1. alpha-Ga2O3 [R-3c, no. 167], silicon substituting for gallium, charge state +1, free-carrier scattering neglected, defect concentration 1 × 10²⁰ cm⁻³, T = 300 K, RTA: HSE06 (partly with r²SCAN force constants) + T-matrix and Boltzmann transport (remark: the same calculation in r2SCAN missed its lab check on dopants that give free carriers; the defect's scattering is probably a little low) phonon frequency (below which 50% of the heat is carried) 2.5 THz, phonon mean free path (below which 50% of the heat is carried) 59 nm
2. zinc-blende BP, chromium interstitial, uncharged defects at 1E20/cm3, 300 K, relaxation-time approx.: r²SCAN + T-matrix and Boltzmann transport (remark: this method missed its lab check) phonon frequency (below which 50% of the heat is carried) 3.3 THz, phonon mean free path (below which 50% of the heat is carried) 830 nm
3. 3C-SiC, potassium substituting for silicon, charge state +1, 2 unpaired electrons, free-carrier scattering neglected, defect concentration 1 × 10²⁰ cm⁻³, T = 300 K, RTA: r²SCAN + T-matrix and Boltzmann transport (remark: this method missed its lab check on dopants that give free carriers; the defect's scattering is probably a little low; leaves out scattering by the defect's spin or reorientation; may not be converged in the phonon mesh) phonon frequency (below which 50% of the heat is carried) 2.1 THz, phonon mean free path (below which 50% of the heat is carried) 2000 nm
4. zinc-blende InAs [F-43m], Se on As's site, charge +1, no free-carrier scattering, 1e20 defects/cm³, 300 K, relaxation-time approximation: HSE06 (partly with r²SCAN force constants) + T-matrix and Boltzmann transport (remark: the same calculation in r2SCAN missed its lab check on dopants that give free carriers; the defect's scattering is probably a little low) phonon frequency (below which 50% of the heat is carried) 1.1 THz, phonon mean free path (below which 50% of the heat is carried) 440 nm
5. AlN, V_N, charge state +1, free-carrier scattering neglected, defect concentration 1 × 10²⁰ cm⁻³, T = 300 K, RTA: HSE06 (partly with r²SCAN force constants) + T-matrix and Boltzmann transport (remark: the same calculation in r2SCAN missed its lab check on dopants that give free carriers; the defect's scattering is probably a little low; a lower structure may have been missed; this charge state may not be the stable one) phonon frequency (below which 50% of the heat is carried) 3.4 THz, phonon mean free path (below which 50% of the heat is carried) 600 nm
6. wurtzite BeO [P63mc], Ga on Be's site, charge +1, no free-carrier scattering, 1e20 defects/cm³, 300 K, relaxation-time approximation: PBEsol (partly with r²SCAN force constants) + T-matrix and Boltzmann transport (remark: the same calculation in r2SCAN missed its lab check on dopants that give free carriers; the defect's scattering is probably a little low) phonon frequency (below which 50% of the heat is carried) 10 THz, phonon mean free path (below which 50% of the heat is carried) 45 nm
7. zinc-blende BAs, antimony substituting for arsenic, uncharged defects at 1E20/cm3, 300 K, relaxation-time approx.: r²SCAN + T-matrix and Boltzmann transport (remark: this method missed its lab check) phonon frequency (below which 50% of the heat is carried) 4.6 THz, phonon mean free path (below which 50% of the heat is carried) 210 nm
8. zinc-blende GaAs [F-43m], Ba on Ga's site, charge -1, Ba relaxed off the site, no free-carrier scattering, 1e20 defects/cm³, 300 K, relaxation-time approximation: r²SCAN + T-matrix and Boltzmann transport (remark: this method missed its lab check on dopants that give free carriers; the defect's scattering is probably a little low; rough, as an atom is too loosely held to be harmonic) phonon frequency (below which 50% of the heat is carried) 2.4 THz, phonon mean free path (below which 50% of the heat is carried) 56 nm
9. InP, oxygen interstitial, uncharged defects at 1E20/cm3, 300 K, relaxation-time approx.: HSE06 (partly with r²SCAN force constants) + T-matrix and Boltzmann transport (remark: the same calculation in r2SCAN missed its lab check; rough, as an atom is too loosely held to be harmonic) phonon frequency (below which 50% of the heat is carried) 1.3 THz, phonon mean free path (below which 50% of the heat is carried) 240 nm
10. diamond cubic Si [Fd-3m], Tl on Si's site, charge -1, no free-carrier scattering, 1e20 defects/cm³, 300 K, relaxation-time approximation: HSE06 (partly with r²SCAN force constants) + T-matrix and Boltzmann transport (remark: the same calculation in r2SCAN missed its lab check on dopants that give free carriers) phonon frequency (below which 50% of the heat is carried) 3.6 THz, phonon mean free path (below which 50% of the heat is carried) 93 nm
11. diamond (C), cobalt interstitial, charge state -1, free-carrier scattering neglected, defect concentration 1 × 10²⁰ cm⁻³, T = 300 K, RTA: r²SCAN + T-matrix and Boltzmann transport (remark: this method missed its lab check on dopants that give free carriers) phonon frequency (below which 50% of the heat is carried) 4.6 THz, phonon mean free path (below which 50% of the heat is carried) 610 nm
12. MgO, lithium substituting for magnesium, charge state -1, free-carrier scattering neglected, defect concentration 1 × 10²⁰ cm⁻³, T = 300 K, RTA: PBEsol (partly with r²SCAN force constants) + T-matrix and Boltzmann transport (remark: the same calculation in r2SCAN missed its lab check on dopants that give free carriers; the defect's scattering is probably a little low) phonon frequency (below which 50% of the heat is carried) 6.1 THz, phonon mean free path (below which 50% of the heat is carried) 37 nm